Simulation summary

* gaseous ZnCl2(PH3)⁻, doublet, in loosely held pieces, anion of: dichloro(phosphine)zinc: ωB97X-D3(BJ) shortest Zn-Cl distance 2.281 Å, Zn-P distance 4.593 Å